Crystal	Space group	Case	Theory	Remark	net μ$_{spin}$ per cell [Bohr magnetons]	Largest atomic spin magnetic moment [Bohr magnetons]
Ag1 Cr1 S4 Ti1	P2/m, No. 10	neutral Cr interstitial (Cr$_{\mathrm{i}}$), 28-atom simulation cell	r²SCAN+rVV10	doubtful: the moment doesn't fit the electron count, so bands are partly filled on this k-mesh	16.27	3.764
PtNiPb2O6	R3	neutral Pt vacancy, 40-atom cell	HSE12	not the ground state	10.25	1.790
ordered In$_{0.5}$Al$_{1.5}$BAs$_3$	P1, No. 1	Si atom occupying a B lattice site (Si$_{\mathrm{B}}$) (site 1 of 2), 1 out of 4	DFT (LDA)	doubtful	0.000	0.000
MgZn3W4O16	P2	neutral O vacancy (site 1 of 8), 24-atom cell	HLE16	-	2	1.546
ordered InSe$_{0.5}$S$_{0.5}$	P6$_3$mc, No. 186	neutral vacant In site (Va$_{\mathrm{In}}$) (site 2 of 4), 48-atom simulation cell	r²SCAN+D3(BJ)	doubtful	1	0.237
Bi1 Ga2 Sb1	P$\bar{4}$m2, No. 115	neutral vacant Bi site (Va$_{\mathrm{Bi}}$), 32-atom simulation cell	SOGGA	doubtful	0.014	0.001
Al1 Co1 Mn2	F$\bar{4}$3m, No. 216	Mg atom occupying an Al lattice site (Mg$_{\mathrm{Al}}$), 1 out of 8	BEEF-vdW	doubtful: the moment doesn't fit the electron count, so bands are partly filled on this k-mesh	59.15	3.292
SrGaAlS4	P4/nbm	Sn substituting for Al, 1 in 4	DFT (LDA)	-	0.966	0.191